First-principles data

| compound | system | theory | remark | result |
|---|---|---|---|---|
| beta-N₄Si₃ | Znᵢ center, neutral, 1e20 defects/cm³, 300 K, relaxation-time approximation | r2SCAN + T-matrix and Boltzmann transport | this method missed its lab check; this method makes the pure crystal's conductivity far too high; rough, as an atom is too loosely held to be harmonic | phonon frequency at 50% cumulative lattice thermal conductivity 4.1 THz; cutoff phonon mean free path for 50% accumulation of κ_lat 220 nm |
| transition state for gas-phase ligand exchange between TaH(CH₃O)₄ and SiH₄ to give TaH₂(CH₃O)₃ and SiH₃OCH₃ | singlet path | ωB97X-D3(BJ) | - | length of the breaking Ta–O bond 2.04 Å; MBO of the breaking Ta–O bond 0.67; length of the breaking Si–H bond 1.55 Å; MBO of the breaking Si–H bond 0.64; incipient Ta–H bond distance 2.00 Å; Ta–H Mayer bond order (forming bond) 0.29 |
| an adatom of Ni on the S face on free-standing monolayer WSSe (Janus 2H) | - | HSE06 | - | q at EF = E_VBM + Eg/2 0.00 e; upper limit of the stable charge-state range 1 e; smallest stable q (signed) 0.00 e |
| bare Mo(110) | band of the C-H stretch of CH3 bonded to C (one mode per cell) at the reacting site after the step Pt(MeCp)Me3 → Pt(MeCp)Me2* + Me*, 1.1 nm² cell | rev-vdW-DF2 | such values missed their lab check in r2SCAN+rVV10; other bonds also changed, which the equation doesn't show; the product may have lower forms | band position (harmonic approximation) 2958 1/cm |
| reaction of SiF₃(AsH₂) with H₂O₂ in water to give SiF₃(OAsH₂) and H₂O | undissociated molecules at 1 mol/L in pure water, no explicit solvent | LC-ωPBE-D3(BJ)/SMD//B3LYP-D4 | checked against only a few measurements | Gibbs free energy change for the reaction at 25 °C -383.4 kJ/mol |
| dissociation of adsorbed Ni(CH₂CHCH₂)₂ into adsorbed Ni(CH₂CHCH₂)(CH₂CHCH) and H on CH₃-precovered Al/Ni-terminated NiAl(110) (6.4 CH₃/nm²) | 0.94 nm² cell | r2SCAN+rVV10//rev-vdW-DF2 | the same calculation in rev-vdW-DF2 missed its lab check on clean surfaces' barriers; the barrier may be far too high, as the path may not begin at the reactant's lowest pose | activation energy (Ea) relative to the adsorbed reactant state 1.13 eV; apparent activation barrier, referenced to the gas-phase reactant 0.53 eV |
| magnesium-doped GaAlAs₂ (P-4m2) containing 3.4×10²⁰ cm⁻³ of substitutional Mg_Ga (3.12% of that sublattice) | ordered alloy, periodic array of neutral dopants, at the undoped r2SCAN lattice, no spin-orbit coupling | LAK on r2SCAN geometries | not checked against measurements | εv − εF for the undoped host with a jellium background at matched hole concentration 0.120 eV |
| reaction of adsorbed Cp with adsorbed atomic O to form adsorbed cyclo[CCHCHCHCH] and adsorbed OH on Cu(111) | - | RPBE//rev-vdW-DF2 | - | ETS − EIS, with the reactants adsorbed separately as the initial state 1.15 eV |